DFT results

compound & case & method & mean Mo-N bond length [Å] & mean Mo-O bond length [Å] & shortest intermolecular H-H contact [Å] & shortest intermolecular C-C contact [Å] & shortest intermolecular C-H contact [Å] \\
\hline
solid Mo(dmamp)2(NtBu)2 & molecular crystal, P$\bar{1}$ symmetry, primitive-cell Z = 2, hypothetical structure with the W analogue as template & rev-vdW-DF2 & 1.985 & 1.961 & 2.03 & 3.40 & 2.86 \\